Q: What does DFT-r2SCAN give for Ta2Si (ditantalum silicide) in I4/mcm, tetragonal (for T = 300 K) (remark: metallic, and in good metals electrons carry most of the heat; the lattice part leaves out scattering by electrons, so may be too high)?
A: The electron thermal conductivity ke at 300 K (WF law) is 21 W/m·K, the lattice thermal conductivity (kL) is 48 W/m·K, the isotopically pure κph is 49 W/m·K, the polycrystalline lattice thermal conductivity (100 nm grain size) is 21 W/m·K, the lattice thermal diffusivity is 21 mm²/s, the CV is 2.31 MJ/(m³ K) and the heat-capacity-weighted relative anharmonic linewidth (% of phonon frequency) is 0.18.

Q: What does DFT-r2SCAN give for beta-ZrSi in Cmcm (at 300 K) (remark: metallic, and in good metals electrons carry most of the heat; the lattice part leaves out scattering by electrons, so may be too high)?
A: The electron thermal conductivity ke at 300 K (WF law) is 55 W/m·K, the lattice thermal conductivity along the a axis is 33 W/m·K, the b-direction phonon thermal conductivity kph is 31 W/m·K and the phonon thermal conductivity parallel to c is 39 W/m·K.
In the lab, ZrSi (phase not stated) shows a thermal conductivity of 15.6 W/(m K) (293 K).

Q: What does DFT-r2SCAN give for WC-type molybdenum monocarbide (for T = 300 K) (remark: metallic, and in good metals electrons carry most of the heat; the lattice part leaves out scattering by electrons, so may be too high)?
A: The electron thermal conductivity ke at 300 K (WF law) is 87 W/m·K, the lattice thermal conductivity (kL) is 180 W/m·K, the isotopically pure κph is 400 W/m·K, the polycrystalline lattice thermal conductivity (100 nm grain size) is 54 W/m·K, the lattice thermal diffusivity is 65 mm²/s, the CV is 2.79 MJ/(m³ K) and the heat-capacity-weighted relative anharmonic linewidth (% of phonon frequency) is 0.13.

Task: estimate the DFT-r2SCAN result for Sn2Rh in I4/mcm, tetragonal (for T = 300 K) (remark: metallic, and in good metals electrons carry most of the heat; the lattice part leaves out scattering by electrons, so may be too high).
Answer: electron thermal conductivity ke at 300 K (WF law) 39 W/m·K, lattice thermal conductivity (kL) 2.5 W/m·K, isotopically pure κph 2.5 W/m·K, polycrystalline lattice thermal conductivity (100 nm grain size) 1.9 W/m·K, lattice thermal diffusivity 1.2 mm²/s, CV 2.04 MJ/(m³ K) and heat-capacity-weighted relative anharmonic linewidth (% of phonon frequency) 3.4

Task: estimate the DFT-r2SCAN result for Sn2Nb in Fddd, orthorhombic (for T = 300 K) (remark: metallic, and in good metals electrons carry most of the heat; the lattice part leaves out scattering by electrons, so may be too high).
Answer: electron thermal conductivity ke at 300 K (WF law) 5.6 W/m·K, lattice thermal conductivity along the a axis 2.2 W/m·K, b-direction phonon thermal conductivity kph 2.5 W/m·K and phonon thermal conductivity parallel to c 1.9 W/m·K

Task: estimate the DFT-r2SCAN result for Ti2S in Pnnm, orthorhombic (for T = 300 K) (remark: metallic, and in good metals electrons carry most of the heat; the lattice part leaves out scattering by electrons, so may be too high).
Answer: κe at 300 K (Wiedemann–Franz, PBEsol) 8.7 W/m·K, lattice contribution to the thermal conductivity along a within one grain of size 100 nm 5.2 W/m·K, grain-interior phonon thermal conductivity parallel to b at 100 nm grain size 5.0 W/m·K and κL ∥ c (within one 100 nm grain) 12 W/m·K

Task: estimate the DFT-r2SCAN result for L21 GaMnCo2 (for T = 300 K) (remark: metallic, and in good metals electrons carry most of the heat; the lattice part leaves out scattering by electrons, so may be too high).
Answer: κe at 300 K (Wiedemann–Franz, PBEsol) 26 W/m·K, lattice thermal conductivity (kL) 33 W/m·K, isotopically pure κph 34 W/m·K, polycrystalline lattice thermal conductivity (100 nm grain size) 24 W/m·K, lattice thermal diffusivity 10 mm²/s, CV 3.30 MJ/(m³ K) and heat-capacity-weighted relative anharmonic linewidth (% of phonon frequency) 0.41

Task: estimate the DFT-r2SCAN result for ZrGa2-type Al2Ti (for T = 300 K) (remark: metallic, and in good metals electrons carry most of the heat; the lattice part leaves out scattering by electrons, so may be too high).
Answer: electron thermal conductivity ke at 300 K (WF law) 45 W/m·K, lattice thermal conductivity (kL) 26 W/m·K, isotopically pure κph 29 W/m·K, polycrystalline lattice thermal conductivity (100 nm grain size) 19 W/m·K, lattice thermal diffusivity 12 mm²/s, CV 2.30 MJ/(m³ K) and heat-capacity-weighted relative anharmonic linewidth (% of phonon frequency) 0.34

Task: estimate the DFT-r2SCAN result for 413 MAX phase Ti4AlN3 (for T = 300 K) (remark: metallic, and in good metals electrons carry most of the heat; the lattice part leaves out scattering by electrons, so may be too high).
Answer: electron thermal conductivity ke at 300 K (WF law) 16 W/m·K, lattice thermal conductivity along the a axis 40 W/m·K, b-direction phonon thermal conductivity kph 40 W/m·K and phonon thermal conductivity parallel to c 16 W/m·K
Measurements on Ti4AlN3 (P63/mmc) find a thermal conductivity of 12 W/(m K) (ceramic).

Task: estimate the DFT-r2SCAN result for L12 Ir3Ti in Pm-3m, cubic (for T = 300 K) (remark: metallic, and in good metals electrons carry most of the heat; the lattice part leaves out scattering by electrons, so may be too high).
Answer: electron thermal conductivity ke at 300 K (WF law) 55 W/m·K, lattice thermal conductivity (kL) 16 W/m·K, isotopically pure κph 16 W/m·K, polycrystalline lattice thermal conductivity (100 nm grain size) 9.8 W/m·K, lattice thermal diffusivity 5.8 mm²/s, CV 2.75 MJ/(m³ K) and heat-capacity-weighted relative anharmonic linewidth (% of phonon frequency) 0.75

Q: What does DFT-r2SCAN give for fcc Ir in Fm-3m (at 300 K) (remark: metallic, and in good metals electrons carry most of the heat; the lattice part leaves out scattering by electrons, so may be too high)?
A: The electron thermal conductivity ke at 300 K (WF law) is 160 W/m·K, the lattice thermal conductivity (kL) is 56 W/m·K, the isotopically pure κph is 59 W/m·K, the polycrystalline lattice thermal conductivity (100 nm grain size) is 32 W/m·K, the lattice thermal diffusivity is 20 mm²/s, the CV is 2.80 MJ/(m³ K) and the heat-capacity-weighted relative anharmonic linewidth (% of phonon frequency) is 0.24.
When it is measured, the thermal conductivity is 145 W/(m K) (300 K).

Q: What does DFT-r2SCAN give for Au2V in Immm, orthorhombic (for T = 300 K) (remark: metallic, and in good metals electrons carry most of the heat; the lattice part leaves out scattering by electrons, so may be too high)?
A: The κe at 300 K (Wiedemann–Franz, PBEsol) is 18 W/m·K, the lattice thermal conductivity along the a axis is 6.1 W/m·K, the b-direction phonon thermal conductivity kph is 7.3 W/m·K and the phonon thermal conductivity parallel to c is 7.4 W/m·K.

Task: estimate the DFT-r2SCAN result for Ta5N6 in P6_3/mcm, hexagonal (for T = 300 K) (remark: metallic, and in good metals electrons carry most of the heat; the lattice part leaves out scattering by electrons, so may be too high).
Answer: electron thermal conductivity ke at 300 K (WF law) 5.3 W/m·K, lattice thermal conductivity along the a axis 12 W/m·K, b-direction phonon thermal conductivity kph 12 W/m·K and phonon thermal conductivity parallel to c 8.6 W/m·K

Task: estimate the DFT-r2SCAN result for L12 Pt3Cr in Pm-3m, cubic (for T = 300 K) (remark: metallic, and in good metals electrons carry most of the heat; the lattice part leaves out scattering by electrons, so may be too high).
Answer: κe at 300 K (Wiedemann–Franz, PBEsol) 25 W/m·K, lattice thermal conductivity (kL) 5.9 W/m·K, isotopically pure κph 5.9 W/m·K, polycrystalline lattice thermal conductivity (100 nm grain size) 4.2 W/m·K, lattice thermal diffusivity 2.2 mm²/s, CV 2.68 MJ/(m³ K) and heat-capacity-weighted relative anharmonic linewidth (% of phonon frequency) 1.3

Task: estimate the DFT-r2SCAN result for Ru3Mo in P-6m2, hexagonal (for T = 300 K) (remark: metallic, and in good metals electrons carry most of the heat; the lattice part leaves out scattering by electrons, so may be too high).
Answer: electron thermal conductivity ke at 300 K (WF law) 41 W/m·K, lattice thermal conductivity (kL) 22 W/m·K, isotopically pure κph 31 W/m·K, polycrystalline lattice thermal conductivity (100 nm grain size) 16 W/m·K, lattice thermal diffusivity 8.1 mm²/s, CV 2.77 MJ/(m³ K) and heat-capacity-weighted relative anharmonic linewidth (% of phonon frequency) 0.34

Task: estimate the DFT-r2SCAN result for V3S in I-42m, tetragonal (for T = 300 K) (remark: metallic, and in good metals electrons carry most of the heat; the lattice part leaves out scattering by electrons, so may be too high).
Answer: electron thermal conductivity ke at 300 K (WF law) 3.9 W/m·K, lattice thermal conductivity (kL) 11 W/m·K, isotopically pure κph 11 W/m·K, polycrystalline lattice thermal conductivity (100 nm grain size) 6.2 W/m·K, lattice thermal diffusivity 3.7 mm²/s, CV 2.89 MJ/(m³ K) and heat-capacity-weighted relative anharmonic linewidth (% of phonon frequency) 0.86